DFT results

wurtzite GaN [P6₃mc, hexagonal], arsenic–vacancy defect pair (AsN–VGa), charge -2, spin 1/2, about Cs symmetry, nucleus: Ga with 4 N at 1.87 to 1.97 Å, 3.38 Å from the atom with the most spin, mean of 2 alike by r2SCAN on HSE06 geometries → ⁶⁹Ga quadrupolar coupling constant CQ -24.5 MHz, Voronoi spin population of the atom -0.002 electrons